DFT results

crystal & case & method & remark & result \\
\hline
α-cristobalite SiO2(101) surface with 4.9 single silanol groups per nm² & band of the Mo-H stretch of MoH bonded to two N and O (one mode per cell) at the reacting site after the step O-Mo(NMe2)3* → O-MoH(NMe2)2* + MeN=CH2 (earlier: Mo(NMe2)4 binds at O-H and loses NMe2 as HNMe2), A_cell = 1.6 nm² & rev-vdW-DF2 & the product may have lower forms & bond length averaged over the stretching bonds 1.732 Å \\
O/Ru(0001) at θ = 1/4 ML, hcp hollow sites, (2×2) & band of the Pt-C stretch of CH3 bonded to Pt (one mode per cell) at the reacting site after the step Pt(MeCp)Me3 → Pt(MeCp)Me2* + Me*, A_cell = 1.0 nm² & r2SCAN+rVV10 & the product may have lower forms & bond length averaged over the stretching bonds 2.081 Å; Cartesian interatomic force constant along the bond 8.7 eV/Å² \\
amorphous InGaZnO4 with a surface OH density of 6.9 nm⁻² & band of the O-H stretch of weakly hydrogen-bonded OH bonded to Ga and In (one mode per cell) at the reacting site after the step O-H* + Si(OEt)4 → O-Si(OEt)3* + EtOH, A_cell = 1.2 nm² & DFT-PBEsol & one small patch, and a learned potential made the glass; the product may have lower forms & bond length averaged over the stretching bonds 0.977 Å \\
otherwise H-passivated (110) surface of Si & band of the P-H stretch of PH2 bonded to Ge (2 modes per cell) at the reacting site after the step PH3(g) → PH2* + H* (at two bonded surface atoms (bare Ge and bare Ge)), A_cell = 1.3 nm² & rev-vdW-DF2 & the product may have lower forms & bond length averaged over the stretching bonds 1.432 Å \\
hydroxylated m-HfO2(-111) (2.3 terminal OH and 2.3 μ-OH per nm²) & band of the Ru-C stretch of CH bonded to two C and Ru (mixed with the antisymmetric Hf-O stretch of O bonded to three Hf and Ru; symmetric Hf-O stretch of O bonded to two Hf and Ru; one mode per cell) at the reacting site after the step O-H* + RuCp2 → O-Ru(C5H5)* + CpH, A_cell = 1.3 nm² & r2SCAN+rVV10 & the product may have lower forms & bond length averaged over the stretching bonds 2.144 Å; Cartesian interatomic force constant along the bond 7.6 eV/Å² \\
AlN(10-10), with one OH on each top Al and one H on each top N & band of the antisymmetric Al-N stretch of NH bonded to three Al (one mode per cell) at the reacting site after the step O-H* + HfCl4 → O-HfCl3* + HCl, 0.9 nm² cell & DFT-PBEsol & the product may have lower forms & bond length averaged over the stretching bonds 1.882 Å \\
β-Si3N4(0001) with 6.0 NH2 and 6.0 NH per nm² & band of the symmetric N-H stretch of weakly hydrogen-bonded NH2 bonded to Hf and Si (one mode per cell) at the reacting site after the step N-H* + Hf(NMe2)4 → N-Hf(NMe2)3* + HNMe2, 1.5 nm² cell & r2SCAN+rVV10 & the product may have lower forms & bond length averaged over the stretching bonds 1.017 Å; Cartesian interatomic force constant along the bond 39.7 eV/Å²; hydrogen-to-carbon distance in the hydrogen bond 2.55 Å \\
Si0.5Ge0.5(100) in which the dimer Si carries OH and the dimer Ge carries H, alternating sides along the row & band of the symmetric Mo-O stretch of O bonded to Mo (one mode per cell) at the reacting site after the step O-H* + MoO2Cl2 → O-MoO2Cl* + HCl, A_cell = 1.2 nm² & rev-vdW-DF2 & one random arrangement of the alloy; the product may have lower forms & bond length averaged over the stretching bonds 1.711 Å \\
hydroxyl-terminated α-Al2O3(0001) (15.3 μ-OH/nm²) & band of the Ru-C stretch of C bonded to three C and Ru (mixed with the antisymmetric Ru-C stretch of CH bonded to two C and Ru; one mode per cell) at the reacting site after the step O-H* + Ru(EtCp)2 → O-Ru(EtCp)* + EtCpH, A_cell = 1.4 nm² & r2SCAN+rVV10 & the product may have lower forms & bond length averaged over the stretching bonds 2.104 Å; Cartesian interatomic force constant along the bond 8.7 eV/Å²; band composition (share of the assigned motion) 33 % \\
clean (111) surface of iridium & band of the antisymmetric Ru-C stretch of CH bonded to two C and Ru (mixed with the skeletal bend at CH bonded to two C and Ru; 2 modes per cell) at the reacting site after the step RuCp2 → Ru(C5H5)* + C5H5*, A_cell = 1.0 nm² & r2SCAN+rVV10 & the product may have lower forms & bond length averaged over the stretching bonds 2.234 Å; Cartesian interatomic force constant along the bond 4.1 eV/Å²; band composition (share of the assigned motion) 65 % \\
bare Mo(110) & band of the symmetric C-H stretch of CH3 bonded to three Mo (one mode per cell) at the reacting site after the step NMe2* → NMe* + CH3* (earlier: NMe2 is adsorbed alone), 1.1 nm² cell & r2SCAN+rVV10 & the product may have lower forms & bond length averaged over the stretching bonds 1.120 Å; Cartesian interatomic force constant along the bond 23.8 eV/Å² \\